Calculated properties

compound & symmetry & theory & result \\
\hline
K2CaNiF6 & Fm-3m & r2SCAN+U & 3p orbital population per K atom (occupied states) 6.0; occupied K 3p band centre relative to the VBM -11.22 eV; 3d orbital population per Ni atom (occupied states) 8.1; occupied Ni 3d band centre relative to the VBM -1.32 eV; 2p orbital population per F atom (occupied states) 5.8; occupied F 2p band centre relative to the VBM -2.55 eV \\
Ag9BS6 & P1 & DFT (r2SCAN) & E_form -0.19 eV per atom \\
Li2U3O7(PO4)2 & I41/amd & DFT (r2SCAN) & energy offset between the first and second valence bands 0.00 eV \\
RhPt6Cu & C2/m & DFT (r2SCAN) & partial DOS of Rh 4d states at E_F per eV and Rh atom 1.66; partial DOS of Pt 5d states at E_F per eV and Pt atom 1.32; partial DOS of Cu 3d states at E_F per eV and Cu atom 0.33 \\
AgV6O15 & Cm & r2SCAN+U & magnetic polarization J 0.045 T; spin polarization P at the Fermi energy 100 % \\
Ta4SiSe8 & F-43m & DFT (r2SCAN) & E_form -0.75 eV per atom \\
C13H8Cu2N2O5 & C2/c & r2SCAN+rVV10 shifted to the HSE06 gap & photon energy at which the direct absorption coefficient reaches 1 μm⁻¹ 3.78 eV; calculated absorption onset energy minus bandgap 0.06 eV; photon energy at which the direct absorption coefficient reaches 10 μm⁻¹ 4.33 eV; α_direct at λ = 589 nm 0.00 per μm; photovoltaic efficiency limit of a 0.5 μm film from direct optical transitions 0.3 % \\
C12H8O4 & P-1 & r2SCAN+rVV10 & avg. Bader vol. (C) 9.3 Å3; avg. Bader vol. (H) 5.0 Å3; avg. Bader vol. (O) 16.5 Å3 \\